Calculated properties

## Sc₂ZrCu₄Ge₄ in Immm, orthorhombic
DFT (r2SCAN) results
bare Drude plasma energy: 3.21 eV
minimum principal-axis bare plasma energy ħω_p,min: 2.53 eV
lowest plasmon energy: 16.40 eV
solar absorptance of an opaque sample: 48 %
fraction of daylight transmitted by a 10-nm-thick film: 20 %
width of the energy range where the principal components of Re ε differ in sign: 0.00 eV

## YScGa in P6̄2m, hexagonal
DFT (r2SCAN) results
bare Drude plasma energy: 2.17 eV
minimum principal-axis bare plasma energy ħω_p,min: 1.77 eV
lowest plasmon energy: 13.54 eV
quasi-static Q_LSPR (−ε_1/ε_2) at 633 nm: 0.08
solar absorptance of an opaque sample: 49 %
fraction of daylight transmitted by a 10-nm-thick film: 32 %

## LaNiCuZn in R3m, rhombohedral
DFT (r2SCAN) results
bare Drude plasma energy: 4.61 eV
minimum principal-axis bare plasma energy ħω_p,min: 3.31 eV
lowest plasmon energy: 12.14 eV
quasi-static Q_LSPR (−ε_1/ε_2) at 633 nm: 0.38
solar absorptance of an opaque sample: 37 %
fraction of daylight transmitted by a 10-nm-thick film: 29 %

## Mg₈GaSn₂ in C2/m, monoclinic
DFT (r2SCAN) results
bare Drude plasma energy: 5.67 eV
minimum principal-axis bare plasma energy ħω_p,min: 5.31 eV
lowest plasmon energy: 12.24 eV
quasi-static Q_LSPR (−ε_1/ε_2) at 633 nm: 0.44
solar absorptance of an opaque sample: 28 %
fraction of daylight transmitted by a 10-nm-thick film: 13 %

## Pd2Pt7CuSb2 in Cmmm
DFT (r2SCAN) results
bare Drude plasma energy: 3.32 eV
minimum principal-axis bare plasma energy ħω_p,min: 3.13 eV
quasi-static Q_LSPR (−ε_1/ε_2) at 633 nm: 0.24
solar absorptance of an opaque sample: 33 %
fraction of daylight transmitted by a 10-nm-thick film: 17 %
width of the energy range where the principal components of Re ε differ in sign: 0.00 eV

## Hf₄Zr₃N₈ in C2/m, monoclinic
DFT (r2SCAN) results
bare Drude plasma energy: 6.01 eV
minimum principal-axis bare plasma energy ħω_p,min: 5.91 eV
lowest plasmon energy: 2.38 eV
transparency bandwidth above the plasmon resonance: 0.44 eV
quasi-static Q_LSPR (−ε_1/ε_2) at 633 nm: 1.3
solar absorptance of an opaque sample: 38 %

## Pd₂₀Sb₇ in R3̄, rhombohedral
DFT (r2SCAN) results
bare Drude plasma energy: 3.02 eV
minimum principal-axis bare plasma energy ħω_p,min: 2.57 eV
quasi-static Q_LSPR (−ε_1/ε_2) at 633 nm: 0.26
solar absorptance of an opaque sample: 39 %
fraction of daylight transmitted by a 10-nm-thick film: 31 %
average interband dielectric loss factor ε″ over the 800–2500 nm band: 44

## ordered Ta₀.₅Nb₀.₅Pt₇ in P4/mmm, tetragonal
DFT (r2SCAN) results
bare Drude plasma energy: 4.66 eV
minimum principal-axis bare plasma energy ħω_p,min: 3.56 eV
quasi-static Q_LSPR (−ε_1/ε_2) at 633 nm: 0.33
solar absorptance of an opaque sample: 32 %
fraction of daylight transmitted by a 10-nm-thick film: 13 %
width of the energy range where the principal components of Re ε differ in sign: 0.00 eV